orthorhombic MoB4 (Immm, No. 71), (110) face, slab thickness = 7.6 Å by DFT (PBE) -> ⟨dNN⟩ 1.825 angstrom, distance between the top and bottom atomic planes of the slab 5.660 angstrom, closest atom–atom distance 1.678 angstrom
orthorhombic W4Nb4Zr2TaHf (Pmm2, No. 25) by MACE-MPA-0 (machine-learned potential) -> B0 178 GPa
MnO (R-3m), neutral O vacancy, 28-atom cell by DFT (PBE) (remark: doubtful) -> net spin magnetization integrated over the cell 0.000 μ_B
trigonal ordered In0.5Ga0.5Sb (P3m1, No. 156), (11-20) face, slab thickness = 4.5 Å by SCAN -> CBM depth below vacuum 3.77 eV